[DFT (r2SCAN)] monoclinic KMg4(BO3)3 in P2/c: high-frequency dielectric constant = 2.30, lowest optical phonon frequency = 52 cm-1, highest phonon frequency at Γ with the non-analytical term correction = 1425 cm-1, 1/ε∞ − 1/ε_0 = 0.249